At the HSE06 hybrid DFT level, AuGeTe4 (C2/m, monoclinic) (+2.4% equibiaxial strain in (010), other strain components zero) shows a density of states N(E) averaged over approximately EF ± 0.2 eV of 0.376 states/eV per atom, an elastic strain energy of 7.056 meV per atom and an average in-plane stress (σxx + σyy)/2 (tensile > 0) of 1.481 GPa.